Compound & Symmetry & Case & Theory & Remark & Result \\
\hline
amorphous indium zinc oxide with an atomic In:Zn ratio of 2:1 & - & In atom (bonded to 5 O at 2.04 to 2.15 Å), pristine, quenched model 8 & LAK on r2SCAN geometries & such values missed their lab check, which had only other elements; a learned potential made the glass & ¹¹⁵In quadrupolar coupling constant C_Q 224 MHz \\
hydrolytic Si–C scission aided by NH$_{3}$(aq) in the Si(OH)$_{2}$F-CH$_{3}$ cluster representing a low-k SiCOH dielectric & - & 3 extra explicit H2O, [etchant] = 1 M, associative pathway & DLPNO-CCSD(T)/CBS//B3LYP-D4 plus ωB97M-V/SMD solvation & this method missed its lab check & G$_{rel}$ of the reactant complex (RC) at 25 °C, with the infinitely separated reactants set to zero 20.1 kJ/mol; relative Gibbs energy of TS1 (Si-O bond forming and H transfer, 25 °C, separated reactants taken as zero) 55.6 kJ/mol; G(adduct intermediate) − G(separated reactants) at 25 °C 42.2 kJ/mol; ΔG‡(TS2) with respect to the separated reactants for Si–C scission with H transfer at 25 °C 161.1 kJ/mol; ΔG of the product complex vs. separated reactants (25 °C) -74.6 kJ/mol \\
reaction SiI$_{2}$OCH(CH$_{3}$)$_{2}$* → CH$_{3}$CH(CH$_{3}$)O* + SiI$_{2}$* on Si/Ti-terminated C54-TiSi$_{2}$(131) (axes a < b < c) & - & - & rev-vdW-DF2 & not checked against measurements & ΔE$_{rxn}$ (species adsorbed separately) -0.11 eV \\
slab of Si$_{0.5}$Ge$_{0.5}$(100)-(2×1) with each dimer atom capped by a single H and HCl subsequently added at an areal density of 3.3 nm⁻² & - & recoil ejection of GeHSiCl3 from the surface, 9.963 eV outward normal kick, whole GeHSiCl$_{3}$ moiety, anchored by 1 Ge-Ge and 1 Ge-Si back-bonds, Ge 3.46 Å below the highest atom, 1.22 nm² cell, 0 K, 1 trajectory & r2SCAN molecular dynamics & - & vertical displacement of GeHSiCl$_{3}$ at 18.39 fs 0.550 Å; vertical displacement of GeHSiCl$_{3}$ at 35.99 fs 1.04 Å; vertical displacement of GeHSiCl$_{3}$ at 55.79 fs 1.54 Å; vertical displacement of GeHSiCl$_{3}$ at 90.99 fs 2.01 Å; vertical displacement of GeHSiCl$_{3}$ at 126.19 fs 2.51 Å; vertical displacement of GeHSiCl$_{3}$ at 137.19 fs 3.07 Å \\
clean Ta(110) & - & ordered monolayer of the thiol C11H24OS (R-SH → RS* + ½ H2, R = 11-hydroxyundecyl), 3.72 × 10¹⁴ molecules/cm², 2 per cell & optB88-vdW on rev-vdW-DF2 geometries & this kind of calculation missed its lab check; such changes were mostly too negative; noisy by about 0.05 eV & change in work function after coating (Δφ) -2.01 eV \\
Ru & P6$_{3}$/mmc & ordered alloy with Sn substituting for 1 of 16 Ru atoms, neutral Ru$_{15}$Sn supercell, space group P$\bar{6}$m2, uniaxial tension along [0001], all other stress components relaxed & r²SCAN & run without spin, though a magnetic state lies lower at the highest stress & true tensile stress at 1% strain 4.72 GPa; true tensile stress at 2.5% strain 11.2 GPa; true tensile stress at 5% strain 20.7 GPa; true tensile stress at 7.5% strain 27.8 GPa; true tensile stress at 8.8% strain 30.1 GPa; true tensile stress at 10% strain 31.1 GPa \\
elementary step Al(C$_{2}$H$_{5}$)Cl* + * → Al(C$_{2}$H$_{5}$)* + Cl* on Ni$_{2}$Al$_{3}$(10$\bar{1}$1) with Al termination & - & - & r2SCAN+rVV10//rev-vdW-DF2 & the same calculation in rev-vdW-DF2 missed its lab check & transition-state energy relative to the adsorbed reactant 0.07 eV \\
Zr$_{2}$Al$_{2}$O$_{7}$ in non-crystalline form & - & one Ar atom, at one cell's bottleneck, in a ring of 4 Al, 1 Zr and 5 O atoms, centred 1.76 Å from the nearest atom of the undisturbed glass, closest contact Ar to O 2.34 Å & r2SCAN+rVV10 & not checked against measurements; a learned potential made the glass; bonds of the glass change; a lower path may be missing & gas permeation barrier, taken as the maximum insertion energy along the easiest path through the glass with respect to the free gas 5.54 eV; diffusion activation energy E$_{D}$ (maximum along the most favourable pathway through the glass, measured from the most stable site) 4.31 eV; zero-point vibrational energy correction to the permeation barrier height 0.04 eV \\
α-quartz SiO$_{2}$ & - & defect pair of B at the Si position and Hf at the Si position (B$_\text{Si}$–Hf$_\text{Si}$), charge 0, spin 1/2, about C1 symmetry, nucleus: Si with 4 O at 1.60 to 1.62 Å, 3.35 Å from the atom with the most spin & r2SCAN on HSE06 geometries & the isotropic part lacks core polarization & A$_{iso}$(²⁹Si) 0.89 MHz; ²⁹Si anisotropic HFCC A$_{aniso}$ (A∥ = A$_{iso}$ + 2A_aniso) -0.30 MHz \\
aqueous cleavage of the Si-N bond of Si(OPO(OH)2)(OH)2-NHSiH3 (a cluster model of nitride in phosphoric acid) by HO2⁻ (keeping its O-O bond) & - & 3 extra explicit H2O, [etchant] = 1 M, associative pathway & PBE0-D3(BJ)/SMD//B3LYP-D4 & this method missed its lab check & G$_{rel}$ of the reactant complex (RC) at 25 °C, with the infinitely separated reactants set to zero -98.0 kJ/mol; Gibbs activation energy ΔG‡ of TS1 measured from the separate reactants (2 H transfers with formation of the Si-O bond, 25 °C) -40.4 kJ/mol; G(adduct intermediate) − G(separated reactants) at 25 °C -77.0 kJ/mol; ΔG of TS2 vs. separated reactants (Si–N cleavage, 25 °C) -59.8 kJ/mol; ΔG of the product complex vs. separated reactants (25 °C) -106.4 kJ/mol \\
OH-terminated α-Al$_{2}$O$_{3}$(1$\bar{1}$02) with terminal and bridging OH densities of 4.1 and 4.1 nm⁻², respectively & - & surface Al atom (bonded to 5 O, and to O of the adsorbate; 1.6 Å below the adsorbate-free surface's top heavy atom; one of 2 alike) beside reacted acetylacetone (enol) (split into C5H7O2 (on Al) and H (on O)), adsorption density 0.82 nm⁻² & r2SCAN+rVV10 & other products may be lower & smallest bonded Al–O distance 1.79 Å; largest bonded Al–O distance 2.03 Å; bond length between surface Al and adsorbate O 1.99 Å \\
amorphous In-Ga oxide (In:Ga = 1:5) & - & Ga atom (bonded to 4 O; 3.40 Å from the defect) at interstitial H (charge +1; as a hydroxyl; nearest metals Ga at 2.4 Å, Ga at 2.5 Å, In at 2.5 Å, Ga at 2.7 Å and Ga at 3.3 Å) & HSE06 on r2SCAN geometries & such values missed their lab check; a learned potential made the glass & C_Q (e²qQ/h) of ⁷¹Ga 18.5 MHz \\
HF$_{2}$⁻-induced splitting of SiF$_{3}$-N(CH$_{3}$)$_{2}$ (SiCN model cluster) at its Si–N bond under aqueous conditions & - & 3 extra explicit H2O, [etchant] = 1 M, associative pathway & r2SCAN-D4/SMD//B3LYP-D4 & this method missed its lab check & G$_{rel}$ of the reactant complex (RC) at 25 °C, with the infinitely separated reactants set to zero 28.8 kJ/mol; relative Gibbs energy of TS1 (Si-F bond forming and H transfer, 25 °C, separated reactants taken as zero) 33.5 kJ/mol; G(first intermediate, adduct) − G(separated reactants) at 25 °C -13.6 kJ/mol; relative Gibbs energy of TS2 (2 H transfers, 25 °C, separated reactants = 0) -12.4 kJ/mol; second-intermediate free energy referenced to the free reactants (adduct, 25 °C) -64.4 kJ/mol; free energy of the Si–F bond-forming transition state TS3 relative to the isolated reactants at 25 °C -49.9 kJ/mol \\
wurtzite ZnO & P6$_{3}$mc & defect pair of Ga at the Zn position and a missing Zn atom (Ga$_\text{Zn}$–v$_\text{Zn}$), spin magnetic moments of 2 and 1 μB in charge states +1 and 0, respectively & HSE06 & the carrier changes its orbital on the way; such barriers missed their lab check, and real ones can be far lower & Marcus barrier for electron capture in charge state +1 0.78 eV; classical hole capture barrier at charge 0 from the configuration coordinate diagram 0.01 eV; Marcus barrier for hole capture in charge state 0 0.02 eV \\
layered hexagonal (held flat) AlN with Ca on 4.17% of the cation sites and Sn on 4.17% of the cation sites & - & stress-free, one quasi-random Al44Ca2Sn2N48 cell & HSE06 on r2SCAN+rVV10 geometries & not checked against measurements & valence-band maximum relative to that of the wurtzite phase, aligned at the anions 0.79 eV; conduction band edge position relative to the wurtzite conduction band edge, aligned at the anions 0.25 eV \\
amorphous InGaZnO_x (In/Ga/Zn molar ratio 3/1/1) & - & In atom (bonded to 6 O; 3.94 Å from the defect) at an O vacancy with one H 2.7 Å away (charge -1; as H on metal; the missing O was bonded to 4 In; the metals nearest to the vacant site are In at 1.9 Å, In at 2.3 Å, In at 2.6 Å, In at 2.7 Å and In at 2.8 Å) & HSE06 on r2SCAN geometries & such values missed their lab check, which had only other elements; a learned potential made the glass; it may ionize in a larger cell; metals trap two of the electrons, and in HSE06 such forms are almost never as stable as charge +1 & ¹¹⁵In quadrupolar coupling constant C_Q -198 MHz \\